Simulation summary

Zn2BiBr (R-3m) by DFT (PBE) → lowest optical phonon at the zone centre (negative if imaginary) 29.20 cm⁻¹
CdHgSSe (P3m1), +1.6% uniaxial strain along [0001], other dimensions held by DFT (PBEsol) → lowest optical phonon at the zone centre (negative if imaginary) 28.19 cm⁻¹
half-Heusler TaFeSb (F-43m) by WC → lowest optical phonon at the zone centre (negative if imaginary) 183.1 cm⁻¹
WSiC2 (P3m1) by DFT (PBEsol) → lowest optical phonon at the zone centre (negative if imaginary) 146.7 cm⁻¹
CuAu-ordered GaAlAs2 (P-4m2), +1% biaxial strain in the (001) plane by GFN1-xTB (tight binding) → lowest optical phonon at the zone centre (negative if imaginary) 59.20 cm⁻¹
delta-TiCu (P4/mmm) by r2SCAN meta-GGA → lowest optical phonon at the zone centre (negative if imaginary) 201.5 cm⁻¹
In2GaP3 (I-4m2) by PET-OMAD-S (machine-learned potential) → lowest optical phonon at the zone centre (negative if imaginary) 63.00 cm⁻¹
alpha-AlH3, -1.5% biaxial strain in the (10-10) plane by DFT (PBEsol) → lowest optical phonon at the zone centre (negative if imaginary) 288.0 cm⁻¹, mean electronic relative permittivity 5.133, long-wavelength refractive index (mean over directions) 2.265
fluorite-type ScH2, +1% biaxial strain in the (001) plane by r2SCAN meta-GGA → lowest optical phonon at the zone centre (negative if imaginary) 978.2 cm⁻¹
W2C (Pbcn) by PET-OMat-S (machine-learned potential) → lowest optical phonon at the zone centre (negative if imaginary) 102.1 cm⁻¹
RbAgF3 (Pm-3m), +0.5% uniaxial strain along [111] by r2SCAN meta-GGA → lowest optical phonon at the zone centre (negative if imaginary) 76.13 cm⁻¹
Zr2CSi (Pmc21) by PET-OMAD-S (machine-learned potential) → lowest optical phonon at the zone centre (negative if imaginary) 105.0 cm⁻¹
trigonal Te, -2% biaxial strain in the (0001) plane by PBEsol+D3(BJ) → lowest optical phonon at the zone centre (negative if imaginary) 66.25 cm⁻¹
Heusler VFe2Al by r2SCAN meta-GGA → lowest optical phonon at the zone centre (negative if imaginary) 252.0 cm⁻¹
CdHgTe2 (P3m1), at 4 GPa by Stillinger-Weber (force field) → lowest optical phonon at the zone centre (negative if imaginary) 45.43 cm⁻¹
YScIn2N4 (Pmmm) by DFT (PBEsol) → lowest optical phonon at the zone centre (negative if imaginary) 99.30 cm⁻¹
Pb2SbCl (P3m1) by DFT (PBEsol) → lowest optical phonon at the zone centre (negative if imaginary) 49.25 cm⁻¹
h-MgO by PBE+D3(BJ) → lowest optical phonon at the zone centre (negative if imaginary) 285.8 cm⁻¹, mean electronic relative permittivity 2.997, long-wavelength refractive index (mean over directions) 1.731, birefringence (extraordinary less ordinary index) 0.009 [measured: MgO (Fm-3m): refractive index = 1.71 (at 2000 nm); MgO (cubic, Fm-3m): electronic permittivity = 2.964]
TaCu (P-6m2) by MACE-MPA-0 (machine-learned potential) → lowest optical phonon at the zone centre (negative if imaginary) 69.43 cm⁻¹
CaF2-type CoSi2 by r2SCAN meta-GGA → lowest optical phonon at the zone centre (negative if imaginary) 339.7 cm⁻¹
InGa2N3 (I-4m2), +2% biaxial strain in the (001) plane by r2SCAN meta-GGA → lowest optical phonon at the zone centre (negative if imaginary) 125.9 cm⁻¹
ScAl2N3 (P3m1), on the lattice of GaAl2N3 by PET-OMat-S (machine-learned potential) → lowest optical phonon at the zone centre (negative if imaginary) 117.4 cm⁻¹
Ba2TiSnO6 (Fm-3m), +0.8% biaxial strain in the (001) plane by DFT (PBEsol) → lowest optical phonon at the zone centre (negative if imaginary) 112.7 cm⁻¹, mean electronic relative permittivity 5.335, long-wavelength refractive index (mean over directions) 2.310, birefringence (extraordinary less ordinary index) 0.001
NiAs-type MoN, -4.5% uniaxial strain along [1-100] by PET-OMAD-S (machine-learned potential) → lowest optical phonon at the zone centre (negative if imaginary) 171.4 cm⁻¹
CoAl2O4 (Fd-3m), +3.6% biaxial strain in the (001) plane by r2SCAN meta-GGA → lowest optical phonon at the zone centre (negative if imaginary) 182.9 cm⁻¹
β-Si3N4, +2.25% uniaxial strain along [0001] by WC → lowest optical phonon at the zone centre (negative if imaginary) 167.5 cm⁻¹
PbSnGe2 (P-4m2) by PET-OMat-S (machine-learned potential) → lowest optical phonon at the zone centre (negative if imaginary) 35.29 cm⁻¹
hcp Fe (P63/mmc) by PET-MAD-S 1.6 (machine-learned potential) → lowest optical phonon at the zone centre (negative if imaginary) 247.4 cm⁻¹
ZnSe, -3% biaxial strain in the (001) plane by MACE-MPA-0 (machine-learned potential) → lowest optical phonon at the zone centre (negative if imaginary) 196.7 cm⁻¹
CdSTe4 (Pmn21) by DFT (PBEsol) → lowest optical phonon at the zone centre (negative if imaginary) -61.70 cm⁻¹
Al2PAs (R3m), -1% biaxial strain in the (0001) plane by DFT (PBEsol) → lowest optical phonon at the zone centre (negative if imaginary) 84.15 cm⁻¹, mean electronic relative permittivity 8.868
ZnSiN2 (P-6m2) by DFT-LDA → lowest optical phonon at the zone centre (negative if imaginary) -233.2 cm⁻¹